Sr-Ir-Ni compound Sr2IrNi (No. 160), neutral Sr_i defect, 28-site supercell, all Δμ = 0 relative to the elemental phases; r2SCAN+rVV10 (remark: doubtful: it includes the strain energy of another functional's geometry); formation energy 1.77 eV